Relaxed structures from a DFT study of Si on Sb's site next to a vacancy of Sb in GaSb (F-43m)

They can include metastable forms and reference structures, such as a clean host or a free molecule. Learned potentials proposed many of the starting structures, and made any amorphous part.

A periodic cell (Ga128Sb126Si, charge +2), relaxed in r2SCAN:
255
Lattice="-12.2643 12.2643 12.2643 12.2643 -12.2643 12.2643 12.2643 12.2643 -12.2643" pbc="T T T"
Sb 7.675 10.736 -7.671
Ga 12.283 9.182 -6.151
Ga 6.144 9.2 -6.13
Ga 9.244 12.236 -6.139
Sb 7.632 13.758 -4.652
Sb 4.6 4.599 -4.597
Sb 10.728 4.598 -4.596
Sb 16.868 4.6 -4.596
Sb 7.664 7.657 -4.6
Sb 13.802 7.659 -4.601
Sb 10.736 10.695 -4.604
Ga 3.066 3.068 -3.065
Ga 9.192 3.071 -3.06
Ga 15.335 3.07 -3.066
Ga 6.13 6.128 -3.062
Ga 12.265 6.13 -3.069
Ga 3.061 9.188 -3.056
Ga 9.193 9.178 -3.061
Ga 12.271 12.236 -3.112
Ga 6.074 18.39 -3.079
Ga 6.102 12.231 -3.044
Ga 8.884 15.018 -2.752
Sb 4.598 1.537 -1.531
Sb 10.731 1.541 -1.53
Sb 16.867 1.534 -1.536
Sb 1.538 4.598 -1.53
Sb 7.655 4.598 -1.523
Sb 13.797 4.598 -1.536
Sb 4.597 7.658 -1.531
Sb 10.732 7.657 -1.532
Sb 1.529 10.719 -1.525
Sb 7.663 10.716 -1.531
Sb 4.585 13.791 -1.53
Ga 3.068 0.013 0.009
Ga 9.2 0.012 0.003
Ga 15.341 0.004 0.001
Ga 0.01 3.051 -0.005
Ga 6.116 3.069 0.016
Ga 12.266 3.072 0.002
Ga 18.403 3.068 -0.008
Ga 3.069 6.128 0.011
Ga 9.194 6.128 0.002
Ga 15.325 6.139 -0.01
Ga 0.006 9.174 0.013
Ga 6.123 9.185 0.009
Ga 12.262 9.2 -0.012
Ga 3.056 12.249 0.011
Ga 9.177 12.231 0.03
Ga 6.096 15.304 0.037
Ga 3.057 18.393 0
Ga 0.004 21.46 -0.006
Sb 4.6 -1.529 1.532
Sb 10.724 -1.52 1.545
Sb 16.87 -1.531 1.533
Sb 7.663 1.537 1.534
Sb 13.798 1.532 1.528
Sb 19.933 1.53 1.524
Sb -1.491 4.615 1.528
Sb 10.73 4.599 1.532
Sb 16.854 4.592 1.518
Sb 7.663 7.658 1.535
Sb 13.795 7.668 1.526
Sb -1.523 10.734 1.524
Sb 4.595 10.723 1.538
Sb 10.738 10.718 1.544
Sb 1.53 13.795 1.534
Sb 7.662 13.791 1.547
Sb 4.585 16.87 1.548
Sb 1.532 19.93 1.533
Sb 1.557 1.563 1.551
Sb 4.576 4.588 1.557
Sb 1.525 7.636 1.555
Ga 0.024 -0.009 3.03
Ga 18.37 6.153 3.031
Ga 9.198 -3.058 3.077
Ga 15.343 -3.057 3.076
Ga 6.123 0.013 3.065
Ga 12.271 0.008 3.073
Ga 18.405 0.003 3.063
Ga 9.197 3.068 3.066
Ga 15.324 3.069 3.062
Ga 0.136 5.982 3.129
Ga 6.121 6.128 3.063
Ga 12.258 6.136 3.058
Ga 3.069 9.174 3.063
Ga 9.188 9.188 3.071
Ga 6.122 12.249 3.076
Ga 0 12.262 3.07
Ga 12.26 12.265 3.071
Ga 3.057 15.321 3.075
Ga 9.188 15.318 3.091
Ga 0.001 18.391 3.06
Ga 6.132 18.393 3.075
Ga -3.057 21.46 3.062
Ga 2.972 3.166 3.16
Si 1.59 4.651 4.542
Sb -1.439 7.659 4.54
Sb 4.599 -4.598 4.6
Sb 10.729 -4.592 4.608
Sb 16.871 -4.596 4.602
Sb 1.54 -1.531 4.592
Sb 7.658 -1.522 4.599
Sb 13.797 -1.533 4.601
Sb -1.518 1.543 4.586
Sb 10.729 1.535 4.599
Sb 16.857 1.527 4.59
Sb 4.581 1.563 4.575
Sb 19.905 4.549 4.553
Sb 7.662 4.598 4.594
Sb 13.788 4.599 4.592
Sb 4.577 7.636 4.607
Sb 10.73 7.662 4.599
Sb 16.852 7.668 4.592
Sb -4.59 10.733 4.591
Sb 1.541 10.725 4.591
Sb 7.657 10.719 4.603
Sb -1.531 13.803 4.594
Sb 4.598 13.795 4.602
Sb 10.73 13.79 4.609
Sb -4.596 16.863 4.599
Sb 1.531 16.864 4.601
Sb 7.662 16.863 4.609
Sb -1.531 19.923 4.594
Ga 0.432 2.924 5.7
Ga -3.36 6.45 5.808
Ga 3.003 5.982 5.995
Ga 9.201 -6.133 6.138
Ga 15.338 -6.128 6.138
Ga 6.139 -3.069 6.128
Ga 12.268 -3.064 6.14
Ga 3.102 -0.009 6.108
Ga 9.202 -0.002 6.132
Ga 15.325 0 6.136
Ga 6.137 3.051 6.122
Ga 12.26 3.066 6.133
Ga 18.346 3.082 6.136
Ga 9.195 6.126 6.127
Ga 15.305 6.146 6.12
Ga -0.011 9.232 6.143
Ga 6.119 9.174 6.126
Ga 12.257 9.2 6.128
Ga -3.075 12.286 6.122
Ga 3.062 12.262 6.132
Ga 9.19 12.254 6.135
Ga -0.003 15.332 6.135
Ga 6.129 15.326 6.138
Ga -3.063 18.395 6.131
Ga 3.072 18.391 6.131
Sb 4.604 4.615 7.624
Sb 1.592 7.659 7.572
Sb 10.733 -7.666 7.667
Sb 7.667 -4.599 7.666
Sb 13.798 -4.602 7.666
Sb 4.608 -1.537 7.665
Sb 10.731 -1.534 7.666
Sb 16.852 -1.547 7.659
Sb 1.546 1.543 7.651
Sb 7.671 1.532 7.661
Sb 13.788 1.526 7.666
Sb 10.729 4.598 7.663
Sb 16.821 4.599 7.663
Sb -4.633 7.702 7.706
Sb 7.669 7.665 7.66
Sb 13.788 7.672 7.667
Sb 4.608 10.734 7.655
Sb 10.731 10.73 7.665
Sb -1.528 10.768 7.66
Sb -4.602 13.805 7.666
Sb 1.538 13.803 7.663
Sb 7.666 13.795 7.665
Ga 6.139 -6.132 9.199
Ga 12.27 -6.139 9.202
Ga 3.07 -3.069 9.189
Ga 9.202 -3.068 9.197
Ga 6.142 -0.001 9.192
Ga 12.261 -0.011 9.206
Ga 3.123 3.064 9.156
Ga 9.199 3.063 9.196
Ga 15.306 3.054 9.209
Ga 6.134 6.131 9.181
Ga 12.259 6.131 9.196
Ga 3.089 9.204 9.198
Ga 9.2 9.196 9.195
Ga 15.319 9.206 9.199
Ga -3.055 9.257 9.187
Ga -6.135 12.276 9.197
Ga 0.011 12.286 9.207
Ga 6.136 12.264 9.201
Ga 0.325 6.45 9.492
Sb 7.675 -7.664 10.733
Sb 4.601 -4.599 10.727
Sb 10.737 -4.6 10.727
Sb 1.539 -1.528 10.721
Sb 7.669 -1.534 10.728
Sb 4.608 1.53 10.728
Sb 10.732 1.531 10.731
Sb 7.664 4.6 10.721
Sb 13.787 4.599 10.734
Sb -7.676 7.675 10.738
Sb 4.613 7.665 10.727
Sb 10.731 7.666 10.729
Sb -10.731 10.742 10.739
Sb -4.606 10.743 10.738
Sb 1.541 10.733 10.722
Sb 7.669 10.73 10.727
Sb -1.48 1.494 10.765
Sb 1.579 4.549 10.756
Sb -4.641 4.648 10.773
Sb -1.574 7.702 10.765
Ga 9.215 -6.134 12.262
Ga 6.129 -3.06 12.254
Ga 3.069 0.003 12.256
Ga 9.196 0 12.261
Ga -0.004 3.082 12.315
Ga 6.14 3.068 12.258
Ga 12.259 3.061 12.268
Ga -3.053 6.126 12.323
Ga 9.197 6.132 12.258
Ga 3.101 6.153 12.291
Ga -6.134 9.202 12.266
Ga 0.026 9.233 12.297
Ga 6.142 9.204 12.267
Ga 9.205 12.263 12.254
Sb 7.669 -4.599 13.784
Sb 4.599 -1.531 13.791
Sb 1.542 1.527 13.804
Sb 7.668 1.534 13.794
Sb -1.531 4.599 13.84
Sb 4.614 4.592 13.807
Sb 10.728 4.6 13.793
Sb -4.606 7.675 13.808
Sb 1.54 7.668 13.808
Sb 7.669 7.665 13.796
Sb 10.731 10.727 13.788
Ga 9.241 -9.2 15.273
Ga 3.057 -3.057 15.318
Ga 9.199 -3.061 15.307
Ga 6.131 0.004 15.32
Ga 3.07 3.069 15.337
Ga 9.198 3.07 15.326
Ga 6.142 6.139 15.336
Ga -9.192 9.195 15.324
Ga 0.013 6.146 15.356
Sb 1.531 -1.533 16.864
Sb 4.604 1.532 16.863
Sb 1.54 4.599 16.873
Ga 6.1 -3.031 18.371
Ga 3.059 0.008 18.39
Ga -0.001 3.065 18.4
Ga 6.13 3.072 18.395
Sb 4.588 -1.52 19.936
Sb 1.533 1.535 19.932
Ga 0 -0.002 21.459
Ga -3.064 3.063 21.462
Sb -1.529 1.532 22.99
